1. Bi2Ta3NbGe4Sb2 in I4mm: PBEsol calculated electronic band gap 0.00 eV
2. SnGeSe2S2 in C2: HSE06 calculated electronic band gap 2.59 eV
3. CoAuInBi in Pmn21: LDA calculated electronic band gap 0.00 eV
4. LiBeAs in P4/nmm: HSE06@PBE calculated electronic band gap 1.66 eV